First-principles data

Formula  Case  Theory  Remark  Lower end of the Cu–Cu bond-length range [Å]  Largest bonded Cu–Cu distance [Å]  Cu–O bond length to the adsorbate [Å]
clean Cu(111) surface  surface Cu atom (bonded to 9 Cu, and to O of the adsorbate; 0.2 Å above the adsorbate-free surface's top heavy atom) beside the adsorbed product of the step AlMe2(OiPr) → AlMe(OiPr)* + Me*, surface concentration Γ = 1.14 nm⁻²  r²SCAN+rVV10  the product may have lower forms  2.53  2.62  2.15